the reaction SiH3* → SiH2* + H* on Ni-terminated δ-Ni2Si(100) (axes b < a < c) by r²SCAN+rVV10//rev-vdW-DF2 (remark: not checked against measurements) => reaction energy for separately adsorbed reactants and products 0.43 eV
amorphous Si3N4 with 4.3 NH2 and 4.3 NH per nm², reaction N-[C3H7Cl2Si]* + MoCl5 → N-MoCl4* + [C3H7Cl2Si]Cl at a full inhibitor layer of trichloro(propyl)silane (bound by Si(nPr)Cl3 + H* → SiC3H7Cl2* + HCl; 2.6 per nm²), less one molecule per cell,, 1.16 nm² cell by rev-vdW-DF2//r²SCAN+rVV10 (remark: not checked against measurements; its edge-sharing tetrahedra may be unusually reactive; one patch of a glass that a learned potential made; the separated products may be too high; the slab has a lower form) => energy of the separated products relative to the separated reactants -1.50 eV
decomposition of chemisorbed or physisorbed Rh(C2H5)F to surface-bound Rh(C2H5) and F on Al/Rh-terminated RhAl(110) by r²SCAN+rVV10//rev-vdW-DF2 (remark: this method puts whole depositions too far uphill) => reaction energy for separately adsorbed reactants and products -0.32 eV
the reaction NCCN* → 2 CN* on Ru(0001) by rev-vdW-DF2 (remark: not checked against measurements) => reaction energy for separately adsorbed reactants and products -1.17 eV
SiClN(CH3)2(ads) → N(CH3)2(ads) + SiCl(ads) on Mo3Si(110) with Si termination by optB88-vdW//rev-vdW-DF2 (remark: not checked against measurements) => reaction energy for separately adsorbed reactants and products 0.38 eV
amorphous Si-O-C network in which 9% of the atoms are C and none are H (model stoichiometry Si42C10O64), reaction Si-O + HF → Si-F + H-O of one molecule with one Si-O bond, arithmetic mean across 3 typical bonds by r²SCAN+rVV10 (remark: this method missed its lab check on reaction energies; the glass is a bond-switching model; at some sites the attacked bond doesn't fully break) => ΔEr with respect to the isolated gas molecule and the empty glass host (exothermic if < 0) 0.24 eV
decomposition of chemisorbed or physisorbed CH3CHNCH3 to surface-bound CH3CNCH3 and H on Al/Ni-terminated NiAl(110) by optB88-vdW//rev-vdW-DF2 (remark: not checked against measurements) => reaction energy for separately adsorbed reactants and products 0.00 eV
the reaction Mo(N(CH3)2)4(NH2)* → Mo(HN(CH3)2)(N(CH3)2)3(NH)* on Mo/N-terminated β-Mo2N(001) by RPBE//rev-vdW-DF2 (remark: this method puts whole depositions too far uphill) => reaction energy for separately adsorbed reactants and products -0.39 eV
the reaction Mo(N(CH3)2)4* → Mo(N(CH3)2)3* + N(CH3)2* on Si-terminated hexagonal MoSi2(10-11) by rev-vdW-DF2 (remark: this method puts whole depositions too far uphill) => reaction energy for separately adsorbed reactants and products -1.49 eV
bare copper(111), reaction SiH2I2 → SiH2I* + I*, lateral cell area: 0.88 nm² by rev-vdW-DF2//r²SCAN+rVV10 (remark: not checked against measurements) => energy change of reaction from isolated reactants to adsorbed products -2.06 eV
surface reaction Ta(cyclo[CCHCHCHCH])(CO)4(ads) → Ta(CO)4(ads) + cyclo[CCHCHCHCH](ads) on Al3Ta(110) (Al termination) by optB88-vdW//rev-vdW-DF2 (remark: this method puts whole depositions too far uphill) => reaction energy for separately adsorbed reactants and products 0.07 eV
a-HfO2 (6.7 OH/nm²), reaction HfCl4 → HfCl3* + Cl* at a full inhibitor layer of trimethoxy(phenyl)silane (bound by SiPh(OMe)3 + H* → SiC8H11O2* + CH4O; 2.5 per nm²), lateral cell area: 1.19 nm² by r²SCAN+rVV10 (remark: not checked against measurements; one patch of a glass that a learned potential made) => energy change of reaction from isolated reactants to adsorbed products 0.46 eV
a-SiC:H with 42 at.% H (modeled as Si40C44H60), reaction Si-Si + H2O → Si-OH + H-Si of one molecule with one Si-Si bond, local environment of one typical 2.31 Å bond: 1 H, 2 C and 1 Si around the attacked Si, 2 C and 2 Si around the departing Si, with angles of 103°, 113° and 114° to the bond at the latter by r²SCAN on r²SCAN+rVV10 geometries (remark: the same calculation in r2SCAN+rVV10 missed its lab check on reaction energies; the glass is a bond-switching model) => ΔEr with respect to the isolated gas molecule and the empty glass host (exothermic if < 0) 0.48 eV
bare molybdenum(110), reaction SiH3(NiPr2) → SiH3* + NiPr2* (SiH3(NiPr2) = (diisopropylamino)silane), lateral cell area: 1.12 nm² by optB88-vdW//r²SCAN+rVV10 (remark: not checked against measurements) => energy change of reaction from isolated reactants to adsorbed products -2.75 eV
the reaction Al(CH3CH(CH2)CH3)3* + Co(tmeda)Cl2* → Al(CH3CH(CH2)CH3)3Cl* + Co(tmeda)Cl* on Al/Co-terminated CoAl(110), tmeda: tetramethylethylenediamine by optB88-vdW//rev-vdW-DF2 (remark: this method puts whole depositions too far uphill) => reaction energy for separately adsorbed reactants and products -0.57 eV
splitting of cyclo[CH(SiH3)CHCHCHCH]* into cyclopentadienyl* and SiH3* on CsCl-type RuSi(110) with mixed Ru/Si termination by RPBE//rev-vdW-DF2 (remark: not checked against measurements) => reaction energy for separately adsorbed reactants and products 0.13 eV
germanium monolayer on silicon (001)-(2×1), hydrogen-passivated away from the reaction site, reaction GeH2* → Ge* + H2(g) (elimination from an adsorbed fragment; the group's H leaves with one of its own H atoms) bridging the two atoms of one dimer (Ge and Ge), 2.36 nm² slab cell by r²SCAN+rVV10 (remark: not checked against measurements) => overall reaction energy, products separated 0.77 eV
the reaction Si3H8* → SiH3SiH2SiH2* + H* on Co/Si-terminated CoSi(100) by optB88-vdW//rev-vdW-DF2 (remark: not checked against measurements; an adsorbate has partly split) => reaction energy for separately adsorbed reactants and products -0.19 eV
the reaction CH2CHCH2* → CH2CCH2* + H* on Al-terminated θ-CuAl2(001) by RPBE//rev-vdW-DF2 (remark: not checked against measurements) => reaction energy for separately adsorbed reactants and products 0.40 eV
CH3NH(ads) → CH3(ads) + NH(ads) on TaSi2(10-12) with Si termination by RPBE//rev-vdW-DF2 (remark: not checked against measurements; the surface itself rearranges) => reaction energy for separately adsorbed reactants and products -0.55 eV
native oxide of tungsten, modeled as amorphous WO3 with 4.1 OH per nm², reaction [C2H5O]* + MoO2Cl2 → Cl* + [C2H5O]MoO2Cl at a full inhibitor layer of ethanol (bound by EtOH + OH* → C2H5O* + H2O; 3.4 per nm²), lateral cell area: 1.46 nm² by r²SCAN+rVV10 (remark: not checked against measurements; one patch of a glass that a learned potential made) => energy of the separated products relative to the separated reactants 1.78 eV
hydrogenated silicon nitride glass (SiN:H, H atomic fraction 20%) represented by Si44N62H26, reaction Si-H + HF → Si-F + H2 of one molecule with one Si-H bond, one representative 1.49 Å bond, attacked Si coordinated by 1 H and 3 N, leaving H by 1 Si by r²SCAN+rVV10 (remark: this method missed its lab check on reaction energies; the glass is a bond-switching model) => E(reacted glass) + E(gas-phase by-product) − E(pristine glass) − E(gas-phase reactant) -1.58 eV
a-SiO2 (4.1 OH/nm²), reaction O-H* + Ru(tmm)(CO)3 → O-Ru(CO)3(tmm·H)* (Ru(tmm)(CO)3 = tricarbonyl(trimethylenemethane)ruthenium) at a full inhibitor layer of methanesulfonic acid (bound by MeSO3H + OH* → CH3SO3* + H2O; 3.4 per nm²), less one molecule per cell,, lateral cell area: 1.45 nm² by rev-vdW-DF2//r²SCAN+rVV10 (remark: not checked against measurements; one patch of a glass that a learned potential made; the slab has a lower form) => energy change of reaction from isolated reactants to adsorbed products 0.12 eV
a-Al2O3 with 7.2 OH/nm², etch step *Al + *OH + HCl(g) → *Al-Cl + H2O(g) (HCl turning OH into H2O), lateral cell area of 1.11 nm² by HSE06-D3(BJ)//r²SCAN+rVV10 (remark: not checked against measurements; one patch of a glass that a learned potential made; the surface is metastable, as it has a lower form) => net reaction energy including product desorption, relative to the separated reactants -0.54 eV, ΔE_rxn (separated reactants → adsorbed products, before desorption) -0.81 eV, product desorption energy 0.28 eV
bare tungsten(110), reaction SiMe2(NMe2)2 → SiMe2(NMe2)* + NMe2* (SiMe2(NMe2)2 = bis(dimethylamino)dimethylsilane), lateral cell area: 1.13 nm² by rev-vdW-DF2//r²SCAN+rVV10 (remark: not checked against measurements) => E(adsorbed products) − E(separated reactants), with the surface annealed -2.93 eV
reaction Ti(N(CH3)2)2Cl* → Ti(N(CH3)2)Cl* + N(CH3)2* on Al-terminated Al3Ti(110) by optB88-vdW//rev-vdW-DF2 (remark: this method puts whole depositions too far uphill; the program warned about an electronic state) => reaction energy for separately adsorbed reactants and products 0.12 eV
Cl loss from SiH3Cl* to give SiH3* and Cl* on the Si-terminated (210) facet of TiSi (axis convention b < c < a) by optB88-vdW//rev-vdW-DF2 (remark: not checked against measurements) => reaction energy for separately adsorbed reactants and products -0.27 eV
the reaction Rh(cyclo[CCH2CH2CHCHCH2CH2CH])(acac)* → Rh(acac)* + cyclo[CCH2CH2CHCHCH2CH2CH]* on Rh(211), acac: acetylacetonate by optB88-vdW//rev-vdW-DF2 (remark: this method puts whole depositions too far uphill) => reaction energy for separately adsorbed reactants and products -0.36 eV
phosphosilicate glass with one P to eight Si (modelled as Si32P4O74), reaction P=O + H2O → P(OH)-OH of one molecule with one P=O bond, at one 1.45 Å bond picked as typical, with the attacked P bonded to O at 1.45, O at 1.57, O at 1.57 and O at 1.58 Å, and the double bond's O to 1 P by rev-vdW-DF2 on r²SCAN+rVV10 geometries (remark: the same calculation in r2SCAN+rVV10 missed its lab check on reaction energies; the glass is a bond-switching model) => ΔEr with respect to the isolated gas molecule and the empty glass host (exothermic if < 0) 0.42 eV
Si(100)-(2×1), with one OH and one H on each dimer, and every OH on the same side of the row, reaction aniline → NHPh* + H* (by N-H scission, opening one of the surface's Si-Si bonds), 1.18 nm² cell by r²SCAN+rVV10 (remark: not checked against measurements) => E(adsorbed products) − E(separated reactants), with the surface annealed -0.87 eV
amorphous SiCN:H dielectric whose H atomic fraction is 39% (represented by Si36N22C28H54), reaction Si-C + HCl → Si-Cl + H-C of one molecule with one Si-C bond, at one 1.89 Å bond picked for a low transition state and for a low product, with the attacked Si bonded to 1 H, 1 N and 2 C, and the leaving C to 1 H and 3 Si at angles of 90°, 110° and 146° to the bond by rev-vdW-DF2 on r²SCAN+rVV10 geometries (remark: the same calculation in r2SCAN+rVV10 missed its lab check on reaction energies; the glass is a bond-switching model) => ΔEr with respect to the isolated gas molecule and the empty glass host (exothermic if < 0) -1.99 eV
reaction IrCl(CO)3* + AlCl3* → Ir(CO)3* + AlCl4* on the Al/Ir-terminated IrAl(110) surface by optB88-vdW//rev-vdW-DF2 (remark: this method puts whole depositions too far uphill) => reaction energy for separately adsorbed reactants and products -0.12 eV